DFT results

Calculations on an O atom (bonded to 4 In; 3.09 Å from the defect) at an O vacancy holding one H (charge +1; as H on metal; the missing O was bonded to 2 In and 2 Zn; nearest metals In at 1.9 Å, Zn at 2.0 Å, Zn at 2.4 Å, In at 2.6 Å and Ga at 3.5 Å) in amorphous multicomponent oxide with In, Ga and Zn cations in a mole ratio of 5:1:3 with LAK on r2SCAN geometries (remark: such values missed their lab check; a learned potential made the glass) yield a quadrupole coupling C_Q of ¹⁷O of 1.91 MHz.
With RPBE on r2SCAN geometries, we obtain for Fe diffusion by exchange with a vacancy in hexagonal MoC in P-6m2 (substituting for C, as a complex with a vacant C site) (remark: not checked against measurements) a solute-vacancy binding energy (positive if they attract) of 0.31 eV.
Calculations on a surface Al atom (bonded to 8 Al, and to Co of the adsorbate; 0.1 Å below the adsorbate-free surface's top heavy atom; one of 2 alike) beside the adsorbed product of the step CoCp2 → Co(C5H5)* + C5H5* on clean Al(111) surface (θ = 0.91 nm⁻²) with RPBE ΔSCF on r2SCAN+rVV10 geometries (remark: its lab check passed, but had no case like this; the product may have lower forms) yield a core-level Al 2p3/2 binding energy (from the Fermi level, calibrated to one measured line) of 72.33 eV and a core-level Al 2p3/2 binding-energy shift (relative to the substrate's own line) of -0.31 eV.
Calculations on an H atom (neighbours In at 1.82 Å (which has 4 O), Zn at 1.83 Å (4 O); nearest O at 2.49 and 2.54 Å; H at 2.17 Å) at an O vacancy holding two H (charge 0; as two H on metals; the missing O was bonded to 3 In and 1 Zn; nearest metals In at 2.0 Å, Zn at 2.3 Å, In at 2.5 Å, In at 2.5 Å and Zn at 2.6 Å) in amorphous multicomponent oxide with In, Ga and Zn cations in a mole ratio of 2:1:3 with LAK on r2SCAN geometries (remark: such values missed their lab check, which had only other elements; a learned potential made the glass) yield a quadrupole coupling C_Q of ²H of 0.044 MHz and a field-gradient asymmetry η of 0.57.
With LAK on r2SCAN geometries, we obtain for an O atom (of a hydroxyl; neighbours In at 2.21 Å (which has 5 O), In at 2.39 Å (5 O), In at 2.41 Å (5 O); H at 0.968 Å; 0.97 Å from the defect) at interstitial H (charge -1; as a hydroxyl; nearest metals In at 2.6 Å, In at 2.7 Å, In at 2.7 Å, In at 2.7 Å and In at 2.7 Å) in amorphous multicomponent oxide with In, Ga and Zn cations in a mole ratio of 4:1:1 (remark: such values missed their lab check; a learned potential made the glass; the structure isn't a minimum in HSE06; it may ionize in a larger cell; metals trap two of the electrons, and in HSE06 such forms are almost never as stable as charge +1) a quadrupole coupling C_Q of ¹⁷O of -7.24 MHz and a field-gradient asymmetry η of 0.49.
With optB88-vdW//rev-vdW-DF2, we obtain for the splitting of adsorbed SiH into hydrogen and silicon adatoms on the CoSi2(110) face with a mixed cobalt and silicon termination (remark: the same calculation in rev-vdW-DF2 missed its lab check) an activation barrier from the adsorbed reactant of 0.56 eV.
With r2SCAN ΔSCF on r2SCAN+rVV10 geometries, we obtain for a C atom (in C5H7O2, which has no bond to the surface; bonded to H and 2 C) of reacted acetylacetone (enol) (split into C5H7O2 (with no bond to the surface) and H (on O)) on MgO with a hydroxylated (111) face carrying bridging OH at an areal density of 13.1 nm⁻² (θ = 1.09 nm⁻²) (remark: not checked against measurements; other products may be lower) a core-level C 1s binding-energy shift (relative to C bonded to H and 2 C in gaseous Hacac) of -2.70 eV, an initial-state part of the C 1s shift (relative to C bonded to H and 2 C in gaseous Hacac) of -1.73 eV and a final-state (screening) part of the C 1s shift (relative to C bonded to H and 2 C in gaseous Hacac) of -0.97 eV.
With r²SCAN, we obtain for a substrate-free layer, 0.93 nm thick, parallel to the (0001) plane of hexagonal Ti in P63/mmc (4-layer slab) (remark: this method missed its lab check on elements' work functions; the relaxation wasn't fully converged; magnetic here, unlike the bulk, perhaps spuriously) a work function of 3.97 eV.
Calculations on the gas-phase reaction AlMeCl2 + HF → AlMeFCl + HCl with transition-state theory on ωB97M(2)//PBE0-D3(BJ) (remark: not checked against measurements; the saddle lies below the separated products; the reactants first form a complex; the barrier from the reactants' complex may be much higher) yield a log10 of the rate per molecule in s⁻¹ under 100 Pa of the co-reactant (200 °C) of 6.0, a log10 of the rate per molecule in s⁻¹ under 100 Pa of the co-reactant (300 °C) of 5.4 and a log10 of the rate per molecule in s⁻¹ under 100 Pa of the co-reactant (400 °C) of 5.0.
Calculations on the reaction ScCp3* → Sc(cyclo[CCHCHCHCH])Cp2* + H* on Al/Sc-terminated Al3Sc(111) precovered with 2.5 CH3CH(CH2)CH3 per nm² (2.03 nm² cell) with r2SCAN+rVV10//rev-vdW-DF2 (remark: the same calculation in rev-vdW-DF2 missed its lab check on clean surfaces' barriers) yield an activation barrier from the adsorbed reactant of 0.52 eV and an energy of the transition state less that on the clean surface, both relative to the gas of -0.60 eV.
With r2SCAN with semicore states, we obtain for an O atom (bonded to 1 In and 3 Zn at 1.92 to 2.16 Å) in a-In-Zn-O (cation ratio In:Zn = 1:3) (defect-free, melt-quenched sample 6) (remark: such values missed their lab check; a learned potential made the glass; the sign means little, as η is near 1) a quadrupole coupling C_Q of ¹⁷O of 2.49 MHz.
Calculations on an ordered monolayer of the thiol C18H38S (R-SH → RS* + H*, R = octadecyl, H* on a surface anion) on bare tetragonal SrTiO3(001), SrO-ended (coverage 3.3 molecules nm⁻², 1 per surface cell) with BEEF-vdW on rev-vdW-DF2 geometries (remark: not checked against measurements) yield a reaction energy per molecule (from the uncoated surface and the gas, negative if favourable) of -2.37 eV.
Calculations on Hf0.5Zr0.5O2:(Mg,Ta) in the polar Pca2₁ phase, on 6.25% and 12.5% of cation sites respectively (zero pressure, one Hf13Zr13Ta4Mg2O64 SQS) with HSE yield a mean static permittivity (at fixed strain) of 23.8, a static permittivity along the long axis a (at fixed strain) of 20.4, a static permittivity along b (at fixed strain) of 25.8 and a static permittivity along the polar axis c (at fixed strain) of 25.3.
Calculations on interstitial O near the interface of amorphous SiO2 on amorphous InGaZnO4 (model 2) (1.9 Å into the amorphous SiO2 from interface 2, bonded to 1 O at charge +1, bonded to 1 In + 1 Si at charge -2) with HSE (remark: one site in one model) yield a net spin moment (charge state 0) of 0.00 μB, a length of the O atom's shortest bond, to O (charge state 0) of 1.454 Å and an intrinsic atomic orbital (IAO) charge of the O atom (charge state 0) of -0.47 e.
With HSE06 ΔSCF on r2SCAN+rVV10 geometries, we obtain for a C atom (in CH3; bonded to 3 H, and to In of the surface) of the adsorbed product of the step InMe3 → InMe2* + Me* on bare InAs(110) (coverage 0.64 per nm²) (remark: its lab check passed, but had no case like this; the product may have lower forms) a core-level C 1s binding energy (from the vacuum level of the adsorbate-free surface, calibrated to one measured line) of 287.76 eV.
Calculations on H-substituted tetragonal MoSi2(112) (Si-terminated, one Si → H, site depth 0.5 Å) (H displaced to one side of the vacant site, energy includes forming the vacancy) with rev-vdW-DF2 yield a height of H above the clean surface's top atoms of 0.21 Å, a displacement of H from the lattice site of 1.61 Å, a distance from H to the nearest Si of 1.70 Å, a distance from H to the nearest Mo of 1.91 Å, a Bader charge of H of -0.49 e and a largest displacement of a host atom of 0.15 Å.